tetragonal Cu2CoHfSe4 [No. 121]; DFT (PBEsol); E_form: -0.37 eV/atom